Simulation summary

1. the gas-phase reaction HfEt4 → HfEt3 + Et: a collision-limit estimate on ωB97M-V//PBE0-D3(BJ) (remark: not checked against measurements) log10 k∞ (s⁻¹), upper bound, 200 °C -16.0, log10 k∞ (s⁻¹), upper bound, 300 °C -9.8, log10 k∞ (s⁻¹), upper bound, 400 °C -5.5
2. the gas-phase reaction [Ga(NEtMe)]2 → 2 Ga(NEtMe): a collision-limit estimate on PBE0-D3(BJ) (remark: not checked against measurements) log10 k∞ (s⁻¹), upper bound, 200 °C 10.1, log10 k∞ (s⁻¹), upper bound, 300 °C 11.8, log10 k∞ (s⁻¹), upper bound, 400 °C 12.9
3. gas-phase reaction [La(SMe)3]2 → 2 La(SMe)3: a collision-limit estimate on CCSD(T)//PBE0-D3(BJ) (remark: not checked against measurements) log10 k∞ (s⁻¹), upper bound, 200 °C -12.6, log10 k∞ (s⁻¹), upper bound, 300 °C -7.1, log10 k∞ (s⁻¹), upper bound, 400 °C -3.3
4. gas-phase reaction MoF3Cl2 → MoF3Cl + Cl: a collision-limit estimate on r2SCAN-D4//PBE0-D3(BJ) (remark: not checked against measurements) log10 k∞ (s⁻¹), upper bound, 200 °C -13.1, log10 k∞ (s⁻¹), upper bound, 300 °C -7.8, log10 k∞ (s⁻¹), upper bound, 400 °C -4.2
5. gas-phase reaction ZnCl(OH) → ZnCl + OH: a collision-limit estimate on r2SCAN-D4//PBE0-D3(BJ) (remark: not checked against measurements) log10 k∞ (s⁻¹), upper bound, 200 °C -26.1, log10 k∞ (s⁻¹), upper bound, 300 °C -18.6, log10 k∞ (s⁻¹), upper bound, 400 °C -13.3
6. the gas-phase reaction TiCl3(OH) → TiCl3 + OH: a collision-limit estimate on CCSD(T)//PBE0-D3(BJ) (remark: not checked against measurements) log10 k∞ (s⁻¹), upper bound, 200 °C -30.4, log10 k∞ (s⁻¹), upper bound, 300 °C -22.2, log10 k∞ (s⁻¹), upper bound, 400 °C -16.4
7. gas-phase reaction CaI2 → CaI + I: a collision-limit estimate on ωB97M(2)//PBE0-D3(BJ) (remark: not checked against measurements) log10 k∞ (s⁻¹), upper bound, 200 °C -21.9, log10 k∞ (s⁻¹), upper bound, 300 °C -15.2, log10 k∞ (s⁻¹), upper bound, 400 °C -10.5
8. gas-phase reaction SbCl2Br → SbCl2 + Br: a collision-limit estimate on ωB97M-V//PBE0-D3(BJ) (remark: not checked against measurements) log10 k∞ (s⁻¹), upper bound, 200 °C -12.4, log10 k∞ (s⁻¹), upper bound, 300 °C -7.4, log10 k∞ (s⁻¹), upper bound, 400 °C -3.9
9. gas-phase reaction [ZrPh4]2 → 2 ZrPh4: a collision-limit estimate on ωB97M(2)//PBE0-D3(BJ) (remark: not checked against measurements) log10 k∞ (s⁻¹), upper bound, 200 °C 10.2, log10 k∞ (s⁻¹), upper bound, 300 °C 12.4
10. gas-phase reaction SeH(iPr) → SeH + iPr: a collision-limit estimate on ωB97M-V//PBE0-D3(BJ) (remark: not checked against measurements) log10 k∞ (s⁻¹), upper bound, 200 °C -9.4, log10 k∞ (s⁻¹), upper bound, 300 °C -4.7, log10 k∞ (s⁻¹), upper bound, 400 °C -1.4
11. gas-phase reaction P(OH)2 → P(OH) + OH: a collision-limit estimate on r2SCAN-D4//PBE0-D3(BJ) (remark: not checked against measurements) log10 k∞ (s⁻¹), upper bound, 200 °C -25.9, log10 k∞ (s⁻¹), upper bound, 300 °C -18.5, log10 k∞ (s⁻¹), upper bound, 400 °C -13.2
12. gas-phase reaction Zn(NMe2)2 → Zn(NMe2) + NMe2: a collision-limit estimate on ωB97M-V//PBE0-D3(BJ) (remark: not checked against measurements) log10 k∞ (s⁻¹), upper bound, 200 °C -11.9, log10 k∞ (s⁻¹), upper bound, 300 °C -6.2, log10 k∞ (s⁻¹), upper bound, 400 °C -2.3
13. gas-phase reaction Al(iBu)Cl2 → AlCl2 + iBu: a collision-limit estimate on ωB97M(2)//PBE0-D3(BJ) (remark: not checked against measurements) log10 k∞ (s⁻¹), upper bound, 200 °C -18.0, log10 k∞ (s⁻¹), upper bound, 300 °C -11.4, log10 k∞ (s⁻¹), upper bound, 400 °C -6.8
14. the gas-phase reaction Pd(acac)2 → Pd(acac) + acac, acac: acetylacetonato: a collision-limit estimate on CCSD(T)//PBE0-D3(BJ) (remark: not checked against measurements) log10 k∞ (s⁻¹), upper bound, 200 °C -16.7, log10 k∞ (s⁻¹), upper bound, 300 °C -9.9, log10 k∞ (s⁻¹), upper bound, 400 °C -5.1
15. gas-phase reaction In(OiPr)3 → In(OiPr)2 + OiPr: a collision-limit estimate on ωB97M(2)//PBE0-D3(BJ) (remark: not checked against measurements) log10 k∞ (s⁻¹), upper bound, 200 °C -14.0, log10 k∞ (s⁻¹), upper bound, 300 °C -7.9, log10 k∞ (s⁻¹), upper bound, 400 °C -3.6
16. gas-phase reaction ZrF(OH)3 → Zr(OH)3 + F: a collision-limit estimate on ωB97M-V//PBE0-D3(BJ) (remark: not checked against measurements) log10 k∞ (s⁻¹), upper bound, 200 °C -54.7, log10 k∞ (s⁻¹), upper bound, 300 °C -42.3, log10 k∞ (s⁻¹), upper bound, 400 °C -33.7